{"compound": "AlGaNAs", "space_group": "No. 25", "system": "on the lattice of GaAlNP", "method": "AM05", "density of electronic states g(E) within roughly 0.2 eV on either side of the Fermi level [states/eV per atom]": 0.156, "average Fermi velocity [10⁵ m/s]": 3.863}